According to r2SCAN+rVV10, the (001) surface of La2In2BiSb3 (Pm) has a specific surface energy of 0.80 J/m^2.
According to r2SCAN, with independent particles, orthorhombic MnCoSn (#63) (gap: HSE06) has a thickness giving an optical density (OD) of 3 at a wavelength of 193 nm of 47 nm, a n (film, λ = 193 nm) of 1.58 and an optical constant k of the film at 193 nm of 2.27.
According to DFT-PBEsol, tetragonal ZrNb$_{3}$Zn (#99) has a calculated electronic band gap of 0.00 eV.
According to phonons alone in r2SCAN, at 300 K, MgB2C (Cmmm) (spin-orbit: if heavy) has a phonon contribution to the electrical resistivity at 300 K of 9.69 μΩ cm and an electron MFP at 300 K (r²SCAN, incl. SOC correction if any) of 21.1 nm.
At the r2SCAN+rVV10 level, the (101) surface of Hf4Zr6Ir9AuGe2Sb8 (Cm) (remark: may be polar) shows a specific surface energy of 2.04 J/m^2.
According to r2SCAN+rVV10, CaZnBi2 (I4/mmm) has a formation energy from the elements of -0.46 eV atom⁻¹.
According to derived from AMSET without the carriers' screening of phonons (r2SCAN's bands fitted to HSE06's, with spin-orbit coupling), and from the phonons' Boltzmann equation (r2SCAN+rVV10), LaAgSe2 (P-421m) has a p-type zT_max at 600 K with κ$_{lat}$ extrapolated from 300 K of 0.31.
According to hybrid DFT (HSE06), orthorhombic MgAl$_{2}$GeN$_{4}$ (#31) has a calculated E$_{g}$ (direct) of 4.87 eV, a calculated band gap in the presence of spin-orbit coupling of 4.87 eV, a ρ of 3.90 g/cm³ and a decomposition energy ΔE$_{d}$ (compound minus competing phases) of 6 meV/atom.